| Crystal | Space group | Case | Method | Remark | Result | measured |
|---|---|---|---|---|---|---|
| Pd₅Cu₄ | No. 139 | ε_biax = +2% in the (100) plane, all other strains zero | r²SCAN+SOC | - | DOS within ~0.2 eV of E_F 0.719 states/eV per atom | - |
| W₂ZrS₅Te | No. 156 | - | vdW-DF2 | - | DOS within ~0.2 eV of E_F 0.253 states/eV per atom | - |
| VMo3 | Fm-3m | at 7.5 GPa | r2SCAN | - | DOS within ~0.2 eV of E_F 0.501 states/eV per atom; average electron speed at the Fermi level 6.866 10⁵ m/s | - |
| Ti2InN | R3m | -4.5% biaxial strain in the (11-20) plane | PBEsol | - | DOS within ~0.2 eV of E_F 0.497 states/eV per atom; average electron speed at the Fermi level 2.952 10⁵ m/s; energy difference ΔE with respect to the unstrained lattice 59.36 meV atom⁻¹; mean biaxial stress (tension positive) -15.89 GPa | - |
| Ba₂PtCuAl₄ | No. 38 | - | r2SCAN | - | DOS within ~0.2 eV of E_F 0.499 states/eV per atom; Hill-averaged shear modulus G_H 31.59 GPa; polycrystalline Young's modulus (Hill) 79.37 GPa; Poisson's ratio (Hill) 0.256; speed of sound (longitudinal, polycrystalline) 4.177 km/s; polycrystalline shear wave velocity 2.391 km/s | - |
| Ti3SiC | Pm-3m | - | r2SCAN | - | DOS within ~0.2 eV of E_F 0.925 states/eV per atom | - |
| Mn₂RuAuSb₂ | No. 115 | uniaxially strained by +1% along [110] | LDA | - | DOS within ~0.2 eV of E_F 0.455 states/eV per atom; spin polarization P close to the Fermi level 76.91 %; maximum spin magnetic moment on a single atom 3.509 Bohr magnetons; energy difference ΔE with respect to the unstrained lattice 0.409 meV atom⁻¹; σ (uniaxial, tension positive) 0.687 GPa | - |
| IrGe | No. 62 | strained +5.4% in shear between [100] and [001] | LDA | - | DOS within ~0.2 eV of E_F 0.532 states/eV per atom | - |
| SrAuAs | No. 187 | - | vdW-DF3-opt2 | - | DOS within ~0.2 eV of E_F 0.146 states/eV per atom | - |
| TiNb₂Mo | No. 71 | - | r²SCAN-L | - | DOS within ~0.2 eV of E_F 1.231 states/eV per atom; average electron speed at the Fermi level 3.678 10⁵ m/s | - |
| ZrMn₂Zn₃ | No. 123 | - | rev-vdW-DF2+SOC | not the ground state | DOS within ~0.2 eV of E_F 0.591 states/eV per atom; maximum spin magnetic moment on a single atom 2.979 Bohr magnetons; largest magnitude of the atomic orbital moment μ_L 0.008 Bohr magnetons | - |
| Ca₂AgGe₂ | No. 12 | - | PBEsol | - | DOS within ~0.2 eV of E_F 0.319 states/eV per atom | - |
| D03-ordered Fe₃Al | - | under uniaxial strain of -3.6% in the [111] direction, other dimensions fixed | r2SCAN | - | DOS within ~0.2 eV of E_F 0.799 states/eV per atom; average electron speed at the Fermi level 3.327 10⁵ m/s; spin polarization P close to the Fermi level -56.52 %; maximum spin magnetic moment on a single atom 2.608 Bohr magnetons | unstrained Fe3Al (Fm-3m): ordered moment 2.2 μB (for Fe, Fe site with eight Fe neighbours) |
| Ti₄NbC₃N₂ | No. 166 | - | OFR2 | - | DOS within ~0.2 eV of E_F 0.300 states/eV per atom | - |
| SrAuSi₂ | No. 63 | in the unit cell of SrPdSi₂ | r2SCAN | - | DOS within ~0.2 eV of E_F 0.323 states/eV per atom | - |
| Rh₄CuAl₃ | No. 47 | under an applied pressure of 1.5 GPa | HSE12s | - | DOS within ~0.2 eV of E_F 0.243 states/eV per atom | - |
| Hf5Rh | C2/m | - | PBEsol | - | DOS within ~0.2 eV of E_F 1.066 states/eV per atom | - |
| Ca2Ir2Al | Immm | +1.5% uniaxial strain along [001], other dimensions held | SCAN+rVV10 | - | DOS within ~0.2 eV of E_F 0.468 states/eV per atom | - |
| Hf3Mo2C2N3 | R3m | - | r2SCAN | - | DOS within ~0.2 eV of E_F 0.344 states/eV per atom | - |
| Hf₂TiSi₂ | No. 12 | - | r2SCAN | - | DOS within ~0.2 eV of E_F 0.556 states/eV per atom; Hill-averaged shear modulus G_H 82.53 GPa; polycrystalline Young's modulus (Hill) 208.5 GPa; Poisson's ratio (Hill) 0.263; speed of sound (longitudinal, polycrystalline) 5.397 km/s; polycrystalline shear wave velocity 3.059 km/s | - |
| RhGe | No. 62 | - | PBEsol | - | DOS within ~0.2 eV of E_F 0.451 states/eV per atom | - |
| BaNiBi₂ | No. 63 | - | r2SCAN | - | DOS within ~0.2 eV of E_F 0.367 states/eV per atom | - |
| PdCu4Ag | F-43m | - | r2SCAN | - | DOS within ~0.2 eV of E_F 0.380 states/eV per atom | - |
| FeCo₇ | No. 187 | - | HSE06 | doubtful: the cell isn't fully relaxed | DOS within ~0.2 eV of E_F 0.263 states/eV per atom; spin polarization P close to the Fermi level -7.99 %; maximum spin magnetic moment on a single atom 3.300 Bohr magnetons | - |